First-principles data

FeNi$_{6}$Ge [P4/mmm, tetragonal] was studied in MACE-MPA-0 (machine-learned potential), where its bulk modulus B equals 196 GPa.

Ag3AuCd2Ge2S4Se4 [C2] was studied in PET-MAD-S 1.6 (machine-learned potential), where its bulk modulus B equals 43 GPa.